Task: estimate the DFT-r2SCAN result for Te-site Bi (Bi_Te) (next to 2 Hf and 1 Zr) in a sheet of ZrHfS2Te2 (12.5% Bi).
Answer: out-of-plane distance between the outermost atoms 3.881 Å, average of the 3 shortest interatomic distances from the doping site 3.062 Å and relative change in area per atom -1.412 %

Q: What does DFT-PBEsol give for a slab model of the (100) surface of Ba2OHI (about 12 Å thick (on the ordered crystal's own axes), with Sr for the outermost Ba)?
A: The out-of-plane distance between the outermost atoms is 9.970 Å and the first-neighbor distance from a substitutional site to the film's host atoms is 2.303 Å.

Task: estimate the DFT-r2SCAN result for S-site I (I_S) (site 2 of 3) in a sheet of VMoS3Se (8.33% I).
Answer: out-of-plane distance between the outermost atoms 3.556 Å, average of the 3 shortest interatomic distances from the doping site 2.768 Å and relative change in area per atom 1.567 %

Task: estimate the r2SCAN+D3(BJ) result for an atomically thin sheet of orthorhombic scandium oxide bromide in Pmmn, #59 (2 layers) (remark: doubtful: the cell may not be fully relaxed).
Answer: out-of-plane distance between the outermost atoms 14.45 Å and average layer-to-layer distance 8.653 Å

Q: What does DFT-PBEsol give for a neutral vacant Cr site (Vac_Cr) in a sheet of CrCu2S4 (28-atom cell)?
A: The out-of-plane distance between the outermost atoms is 2.938 Å, the avg. 1NN radial relaxation around the defect (+ outward, − inward) is -0.427 Å and the maximum atomic displacement in the host lattice is 0.707 Å.

Q: What does DFT-PBEsol give for a slab model of the (001) surface of HfCdF6 (about 8 Å thick, with H for the outermost F)?
A: The out-of-plane distance between the outermost atoms is 8.355 Å and the first-neighbor distance from a substitutional site to the film's host atoms is 1.863 Å.

Task: estimate the DFT-HSE06 result for Si-site P (P_Si) in a sheet of carborundum (4.17% P).
Answer: out-of-plane distance between the outermost atoms 0.000 Å, average of the 3 shortest interatomic distances from the doping site 1.730 Å and relative change in area per atom -0.261 %

Task: estimate the DFT-r2SCAN result for Te-site S (S_Te) (next to 1 Ge and 2 Sb) in a sheet of GeSbTe3 (8.33% S).
Answer: out-of-plane distance between the outermost atoms 7.369 Å, average of the 3 shortest interatomic distances from the doping site 2.621 Å and relative change in area per atom -1.285 %

Task: estimate the DFT-r2SCAN result for neutral antisite Zr on the Te sublattice (Zr_Te) in a sheet of ZrTeS4 (36-atom cell).
Answer: out-of-plane distance between the outermost atoms 2.942 Å, avg. 1NN radial relaxation around the defect (+ outward, − inward) -0.063 Å and maximum atomic displacement in the host lattice 0.076 Å

Task: estimate the DFT-r2SCAN result for neutral antisite S on the Se sublattice (S_Se) (next to 2 Hf and 1 Zr) in a sheet of ZrHf2S2Se4 (27-atom cell).
Answer: out-of-plane distance between the outermost atoms 3.168 Å, avg. 1NN radial relaxation around the defect (+ outward, − inward) -0.017 Å and maximum atomic displacement in the host lattice 0.023 Å

Task: estimate the DFT-r2SCAN result for a neutral Te vacancy in a sheet of Cr2PdTe6 (36-atom cell).
Answer: out-of-plane distance between the outermost atoms 3.389 Å, avg. 1NN radial relaxation around the defect (+ outward, − inward) 0.167 Å and maximum atomic displacement in the host lattice 0.192 Å

Q: What does DFT-r2SCAN give for a neutral vacant Se site (Vac_Se) (next to 2 Pt and 1 Te) in a sheet of PtTeSe4 (36-atom cell)?
A: The out-of-plane distance between the outermost atoms is 3.216 Å, the avg. 1NN radial relaxation around the defect (+ outward, − inward) is -0.062 Å and the maximum atomic displacement in the host lattice is 0.329 Å.

Q: What does DFT-r2SCAN give for neutral antisite Sn on the Se sublattice (Sn_Se) (site 7 of 8) in a sheet of SnTaZr2Se8 (36-atom cell)?
A: The out-of-plane distance between the outermost atoms is 3.800 Å, the avg. 1NN radial relaxation around the defect (+ outward, − inward) is 0.316 Å and the maximum atomic displacement in the host lattice is 0.761 Å.

Q: What does DFT-PBEsol give for a neutral vacant Mo site (Vac_Mo) (next to 5 Se and 1 Te) in a sheet of Mo2ZrSe4Te2 (27-atom cell)?
A: The out-of-plane distance between the outermost atoms is 3.729 Å, the avg. 1NN radial relaxation around the defect (+ outward, − inward) is -0.089 Å and the maximum atomic displacement in the host lattice is 0.335 Å.

Task: estimate the DFT-r2SCAN result for Ga-site Si (Si_Ga) (site 1 of 3) in a sheet of Ga3InSe4 (5.56% Si).
Answer: out-of-plane distance between the outermost atoms 5.054 Å, average of the 4 shortest interatomic distances from the doping site 2.417 Å and relative change in area per atom 0.657 %

Task: estimate the DFT-PBEsol result for a neutral Sb vacancy (site 4 of 4) in a sheet of Sb4SSeTe4 (20-atom cell).
Answer: out-of-plane distance between the outermost atoms 7.540 Å, avg. 1NN radial relaxation around the defect (+ outward, − inward) -0.066 Å and maximum atomic displacement in the host lattice 1.404 Å